First-principles data

r2SCAN meta-GGA gives Si substituting for Ga in NbPt9Ga2 in P4/mmm (1 in 4) a D(E) averaged from about 0.4 eV below to about 0.4 eV above E_F of 0.359 states/eV per atom.
DFT-LDA gives a neutral missing Ga atom (site 1 of 4) in Ga4Al4N7As in Cm (32-atom host supercell) (remark: doubtful: a missing or small moment may come from starting with too little spin, or none) a D(E) averaged from about 0.4 eV below to about 0.4 eV above E_F of 0.159 states/eV per atom.
DFT-LDA predicts that Rh incorporated on the Y sublattice in AlB2-type YB2 in P6/mmm (sublattice concentration 1/8) has a D(E) averaged from about 0.4 eV below to about 0.4 eV above E_F of 0.278 states/eV per atom.
HSE06 hybrid DFT gives FeCoNi3 in P3m1 a D(E) averaged from about 0.4 eV below to about 0.4 eV above E_F of 0.467 states/eV per atom, a spin polarisation of the electronic states near the Fermi level of -53.30 % and a largest local magnetic moment (spin contribution) of 3.183 μ_B.
DFT (PBEsol) gives a neutral missing Si atom (next to 5 Fe, 2 Ir and 6 Si) in Fe3IrSi4 in R3 (32-atom host supercell) a D(E) averaged from about 0.4 eV below to about 0.4 eV above E_F of 0.768 states/eV per atom, a spin polarisation of the electronic states near the Fermi level of -0.25 %, a net spin magnetic moment per cell of 4.522 μ_B and a largest local magnetic moment (spin contribution) of 1.393 μ_B.
BEEF-vdW predicts that a neutral Mg vacancy in Mg2MnAu9 in P4/mmm (24-atom cell) has a D(E) averaged from about 0.4 eV below to about 0.4 eV above E_F of 0.383 states/eV per atom, a spin polarisation of the electronic states near the Fermi level of -21.36 %, a net spin magnetic moment per cell of 9.037 μ_B and a largest local magnetic moment (spin contribution) of 4.160 μ_B.
HSE06 hybrid DFT predicts that Au incorporated on the Pt sublattice (8-fold site) in Ca2Pt6Pd2P in Cm (sublattice concentration 1/18) has a D(E) averaged from about 0.4 eV below to about 0.4 eV above E_F of 0.353 states/eV per atom.
DFT (PBEsol) gives Ti4Cr2C3N3 in P3m1 a D(E) averaged from about 0.4 eV below to about 0.4 eV above E_F of 0.416 states/eV per atom, a spin polarisation of the electronic states near the Fermi level of 25.04 % and a largest local magnetic moment (spin contribution) of 2.035 μ_B.
DFT (PBEsol) gives a neutral O vacancy (3-fold site) in La2ScPdO6 in C2/m (30-atom cell) (remark: doubtful: the average over energy may be far from the value at the Fermi level itself, and can even change the other way) a D(E) averaged from about 0.4 eV below to about 0.4 eV above E_F of 0.179 states/eV per atom.
OFR2 gives I incorporated on the Se sublattice (3-fold site) in Rh4InSe8 in F-43m (with 12.5% iodine) a D(E) averaged from about 0.4 eV below to about 0.4 eV above E_F of 0.302 states/eV per atom.
r2SCAN meta-GGA predicts that Pd incorporated on the Pt sublattice in fluorite-type PtAl2 in Fm-3m (sublattice concentration 1/8) has a D(E) averaged from about 0.4 eV below to about 0.4 eV above E_F of 0.373 states/eV per atom.
DFT (PBEsol) gives a neutral Al-on-Cr antisite in TiCrAlC in P-6m2 (32-atom host supercell) a D(E) averaged from about 0.4 eV below to about 0.4 eV above E_F of 0.622 states/eV per atom, a spin polarisation of the electronic states near the Fermi level of 2.38 %, a net spin magnetic moment per cell of 1.74 μ_B and a largest local magnetic moment (spin contribution) of 0.439 μ_B.
DFT (PBEsol) gives MgZrRhCu in F-43m a D(E) averaged from about 0.4 eV below to about 0.4 eV above E_F of 0.715 states/eV per atom.
r2SCAN meta-GGA gives Ni incorporated on the Li sublattice in Li2OsCl6 in R-3 (sublattice concentration 1/8) a D(E) averaged from about 0.4 eV below to about 0.4 eV above E_F of 0.289 states/eV per atom, a spin polarisation of the electronic states near the Fermi level of -96.69 %, a net spin magnetic moment per cell of 9 μ_B and a largest local magnetic moment (spin contribution) of 1.583 μ_B.
r2SCAN meta-GGA gives a neutral F interstitial in TaSn2Pt2Se10 in P-3m1 (45-atom cell) a D(E) averaged from about 0.4 eV below to about 0.4 eV above E_F of 0.143 states/eV per atom.
DFT (PBEsol) predicts that Ca incorporated on the Mg sublattice in ordered Mg0.5Zn0.5Ag in Fm-3m (sublattice concentration 1/8) has a D(E) averaged from about 0.4 eV below to about 0.4 eV above E_F of 0.278 states/eV per atom.